Calculated properties

borosilicate glass with four B to 15 Si (modelled as Si30B8O72), one triplet O2 molecule / transition-state theory on r2SCAN on r2SCAN+rVV10 geometries (remark: not checked against measurements; the glass is a bond-switching model; the search can miss sites where the gas takes an electron or reacts; uncertain by an order of magnitude or more; a real film may be far more permeable) / log10 of the permeation coefficient in mol/(m·s·Pa) (low-pressure limit, 25 °C, median of 5 cells): -28.3 / log10 of the permeation coefficient in mol/(m·s·Pa) (low-pressure limit, 200 °C, median of 5 cells): -23.4 / log10 of the permeation coefficient in mol/(m·s·Pa) (low-pressure limit, 400 °C, median of 5 cells): -20.8 / log10 of the permeation coefficient in mol/(m·s·Pa) (low-pressure limit, 900 °C, median of 5 cells): -18.2
non-crystalline SiO2 of normal mass density from a bond-switching simulation, one HF molecule, at one cell's bottleneck, in a ring of 7 Si and 7 O atoms, centred 2.38 Å from the nearest atom of the undisturbed glass, closest contact H to O 1.57 Å / transition-state theory on r2SCAN+rVV10 (remark: not checked against measurements; the glass is a bond-switching model; uncertain by an order of magnitude or more; a real film may be far more permeable) / log_10 of the 200 °C dilute-gas permeability through that cell, expressed in mol s⁻¹ m⁻¹ Pa⁻¹: -13.8 / log_10 of the 400 °C dilute-gas permeability through that cell, expressed in mol s⁻¹ m⁻¹ Pa⁻¹: -14.2 / log_10 of the 900 °C dilute-gas permeability through that cell, expressed in mol s⁻¹ m⁻¹ Pa⁻¹: -14.4
a-GeSe2, one triplet O2 molecule, closest guest–host pair O···Se at 2.94 Å, in one cell's bottleneck centred 2.06 Å from the nearest atom of the glass without the guest / transition-state theory on r2SCAN+rVV10 (remark: not checked against measurements; a learned potential made the glass; the search can miss sites where the gas takes an electron or reacts; uncertain by an order of magnitude or more; a real film may be far more permeable) / log_10 of the 25 °C dilute-gas permeability through that cell, expressed in mol s⁻¹ m⁻¹ Pa⁻¹: -22.3 / log_10 of the 200 °C dilute-gas permeability through that cell, expressed in mol s⁻¹ m⁻¹ Pa⁻¹: -19.4 / log_10 of the 400 °C dilute-gas permeability through that cell, expressed in mol s⁻¹ m⁻¹ Pa⁻¹: -17.8
a-TiSi2O6, one CO2 molecule, at one cell's bottleneck, in a ring of 7 Si and 7 O atoms, centred 1.74 Å from the nearest atom of the undisturbed glass, closest contact C to O 2.56 Å / transition-state theory on r2SCAN+rVV10 (remark: not checked against measurements; a learned potential made the glass; for the intact gas, which may also react with the glass; uncertain by an order of magnitude or more; a real film may be far more permeable) / log_10 of the 200 °C dilute-gas permeability through that cell, expressed in mol s⁻¹ m⁻¹ Pa⁻¹: -25.4 / log_10 of the 400 °C dilute-gas permeability through that cell, expressed in mol s⁻¹ m⁻¹ Pa⁻¹: -22.6 / log_10 of the 900 °C dilute-gas permeability through that cell, expressed in mol s⁻¹ m⁻¹ Pa⁻¹: -19.6
a-CaMgSi2O6, one Ar atom, at one cell's bottleneck, in a ring of 2 Ca, 3 Si and 5 O atoms, centred 1.09 Å from the nearest atom of the undisturbed glass, closest contact Ar to O 2.67 Å / transition-state theory on r2SCAN+rVV10 (remark: not checked against measurements; a learned potential made the glass; bonds of the glass change; a lower path may be missing; uncertain by an order of magnitude or more; a real film may be far more permeable) / log_10 of the 25 °C dilute-gas permeability through that cell, expressed in mol s⁻¹ m⁻¹ Pa⁻¹: -73.5 / log_10 of the 200 °C dilute-gas permeability through that cell, expressed in mol s⁻¹ m⁻¹ Pa⁻¹: -51.6 / log_10 of the 400 °C dilute-gas permeability through that cell, expressed in mol s⁻¹ m⁻¹ Pa⁻¹: -40.5 / log_10 of the 900 °C dilute-gas permeability through that cell, expressed in mol s⁻¹ m⁻¹ Pa⁻¹: -29.2
a-As2Se3, one H2O molecule / transition-state theory on r2SCAN on r2SCAN+rVV10 geometries (remark: not checked against measurements; a learned potential made the glass; uncertain by an order of magnitude or more; a real film may be far more permeable; in some cells one of the path's saddles is unconfirmed, so the barrier may be too low, or a lower path may be missing) / log10 of the permeation coefficient in mol/(m·s·Pa) (low-pressure limit, 200 °C, median of 5 cells): -20.9 / log10 of the permeation coefficient in mol/(m·s·Pa) (low-pressure limit, 400 °C, median of 5 cells): -19.3
a-GeO2, one Ar atom / transition-state theory on PBE0-D3(BJ) on r2SCAN+rVV10 geometries (remark: not checked against measurements; a learned potential made the glass; uncertain by an order of magnitude or more; a real film may be far more permeable) / log10 of the permeation coefficient in mol/(m·s·Pa) (low-pressure limit, 25 °C, median of 5 cells): -32.7 / log10 of the permeation coefficient in mol/(m·s·Pa) (low-pressure limit, 200 °C, median of 5 cells): -25.8 / log10 of the permeation coefficient in mol/(m·s·Pa) (low-pressure limit, 400 °C, median of 5 cells): -22.3
a-GeS2, one CO2 molecule, closest guest–host pair O···S at 2.88 Å, in one cell's bottleneck centred 2.52 Å from the nearest atom of the glass without the guest / transition-state theory on r2SCAN+rVV10 (remark: not checked against measurements; a learned potential made the glass; may hold only below about 10^5 Pa; the barrier is only a lower bound for its path; uncertain by an order of magnitude or more; a real film may be far more permeable) / log_10 of the 25 °C dilute-gas permeability through that cell, expressed in mol s⁻¹ m⁻¹ Pa⁻¹: -22.3
hydrogenated amorphous silicon, with 10% H (modelled as H12Si108), one Kr atom / transition-state theory on PBE0-D3(BJ) on r2SCAN+rVV10 geometries (remark: not checked against measurements; a learned potential made the glass; uncertain by an order of magnitude or more; a real film may be far more permeable; in some cells a lower path may be missing) / log10 of the permeation coefficient in mol/(m·s·Pa) (low-pressure limit, 25 °C, median of 5 cells): -91.0 / log10 of the permeation coefficient in mol/(m·s·Pa) (low-pressure limit, 200 °C, median of 5 cells): -62.7 / log10 of the permeation coefficient in mol/(m·s·Pa) (low-pressure limit, 400 °C, median of 5 cells): -48.4